{"formula": "AgAu₆Cd₂In", "sg": "Pmmm", "case": "non-spin-polarized", "xc": "r2SCAN+rVV10", "energy of formation [eV/atom]": -0.15}
{"formula": "Sn3NbTe5", "sg": "P-1", "xc": "r2SCAN+rVV10", "net moment [μB/atom]": 0.00}
{"formula": "Mn₄Ni₉Al₃B₂", "sg": "R3̄m", "xc": "r2SCAN", "net moment [μB/atom]": 0.00}
{"formula": "Cd₃IrO₆", "sg": "Ia3̄", "xc": "HSE06", "theoretical band gap [eV]": 1.36}
{"formula": "YCoC", "sg": "Cmcm", "xc": "r2SCAN", "energy of formation [eV/atom]": -0.09}
{"formula": "BaCu₂O₃", "sg": "Pnma", "xc": "r2SCAN+U", "energy of formation [eV/atom]": -1.52}
{"formula": "NdYSc₂O₆", "sg": "P2₁/m", "xc": "r2SCAN", "density [g/cm³]": 5.51, "energy above competing phases [meV/atom]": 14}
{"formula": "Ba₂SnMo₂N₄", "sg": "P4/mnc", "xc": "r2SCAN", "volume [Å³/atom]": 18.6}
{"formula": "Al₃B₈", "sg": "Immm", "xc": "r2SCAN", "density [g/cm³]": 2.83, "cohesive energy [eV/atom]": 5.48, "states at Fermi level [per eV per atom]": 0.163}
{"formula": "Zr₈Cu₁₅", "sg": "P2₁", "case": "non-spin-polarized", "xc": "r2SCAN", "density [g/cm³]": 7.82, "cohesive energy [eV/atom]": 4.62, "states at Fermi level [per eV per atom]": 0.627}
{"formula": "SrYO(BO₃)", "sg": "Amm2", "xc": "r2SCAN", "density [g/cm³]": 4.38, "cohesive energy [eV/atom]": 6.67}
{"formula": "YAu₄P₂F", "sg": "Pm", "xc": "r2SCAN+rVV10", "energy of formation [eV/atom]": -1.00}
{"formula": "zinc titanium nitride", "sg": "P4̄m2", "case": "non-spin-polarized", "xc": "r2SCAN", "volume [Å³/atom]": 11.9}
{"formula": "Ti7Ge", "sg": "P-6m2", "xc": "r2SCAN", "remark": "the magnetic order is undecided", "net moment [μB/atom]": 0.09}
{"formula": "MnAl₉Si₂", "sg": "P3̄m1", "xc": "r2SCAN", "gain of a spin spiral over the lowest collinear order [meV per magnetic atom]": 0.0, "twist of the spin spiral [° per nm]": 0, "angle from collinear of the spiral's nearest spins that turn [°]": 0.00}
{"formula": "TaMo₂O₆", "sg": "P4₂nm", "xc": "HSE06", "theoretical band gap [eV]": 1.05}
{"formula": "ScSb₃Te₆", "sg": "P2₁/m", "xc": "r2SCAN+rVV10", "net moment [μB/atom]": 0.00}
{"formula": "CaY₂NiO₅", "sg": "P2₁/c", "xc": "r2SCAN+U", "energy of formation [eV/atom]": -3.10}
{"formula": "SrCuN", "sg": "P4/mmm", "case": "non-spin-polarized", "xc": "r2SCAN", "energy of formation [eV/atom]": -0.46}
{"formula": "Li₆MnN₄", "sg": "P4̄3m", "case": "double counting: fixed, bands: r2scan, kelvin: 600", "xc": "r2SCAN+DMFT at 600 K with a fixed double counting", "magnetic ions' share of the states at the poorer edge of the gap by DMFT, taken as 0 if there is no gap or a wide band sets it [%]": 0.00}
{"formula": "Sr3Tc4O12", "sg": "R-3m", "xc": "r2SCAN", "density [g/cm³]": 5.91, "energy above competing phases [meV/atom]": 32, "cohesive energy [eV/atom]": 5.62, "states at Fermi level [per eV per atom]": 0.39}
{"formula": "Bi₄TeS₅", "sg": "P2₁/m", "xc": "r2SCAN+rVV10", "volume [Å³/atom]": 27.5}
{"formula": "Ti₇B₃", "sg": "P6₃mc", "xc": "r2SCAN", "net moment [μB/atom]": 0.00}
{"formula": "Ti₂VGa(110)", "sg": "Cmcm", "xc": "PBEsol", "work function [eV]": 4.10}
{"formula": "Sr₃YSb₃", "sg": "R3c", "case": "non-spin-polarized", "xc": "r2SCAN", "energy of formation [eV/atom]": -1.32}
{"formula": "MgHfAl", "sg": "P3", "xc": "r2SCAN", "remark": "the magnetic order is undecided", "largest atomic moment [μB]": 0.08, "magnetisation [T]": 0.01, "size of the spin polarisation at Fermi level [%]": 1, "lead of parallel spins over the best other order [meV per magnetic atom]": 1}
{"formula": "hexagonal dicobalt germanide", "sg": "P6₃/mmc", "xc": "r2SCAN", "net moment [μB/atom]": 0.00}
{"formula": "Co₃MnF₁₂", "sg": "P1̄", "xc": "r2SCAN+U", "net moment [μB/atom]": 0.38}
{"formula": "Bi₂PtO₆", "sg": "P321", "xc": "r2SCAN+rVV10", "energy of formation [eV/atom]": -0.95}
{"formula": "Cu2OsTaO6", "sg": "R-3", "xc": "r2SCAN+U", "shear modulus [GPa]": 82, "Young's modulus [GPa]": 221}
{"formula": "Li₂₀Ni₆N₉", "sg": "P6̄2m", "xc": "r2SCAN", "energy of formation [eV/atom]": -0.41}
{"formula": "Th₂AsON", "sg": "I4̄m2", "xc": "r2SCAN+rVV10", "net moment [μB/atom]": 0.00}